Computed values

Rb6BiAsS8 (P-43m) by MACE-MPA-0+D3(BJ) (machine-learned potential) (remark: doubtful: the cell and its end members may not have kept one structure) => E_mix (ref. Rb3BiS4 and Rb3AsS4, both I-43m) -4.595 meV/atom